Computed values

compound, case, method, remark, "ionisation energy (from the bulk band edge, polarization's positive face) [eV]", "ionisation energy (from the bulk band edge, polarization's negative face) [eV]"
unsupported 6-cation-layer (101) slab cleaved from ferroelectric o-HfO₂ (Pca21), "polar axis c, with 3 H2O taken up on each face and 1 × (H⁺ taken off on the positive face and H⁺ added on the negative face) per 36 Å² cell", one-shot HSE06 on r2SCAN+rVV10 orbitals and geometries, this method missed its lab check; sensitive to the arrangement of H; the k-mesh can miss a band edge, 6.14, 6.33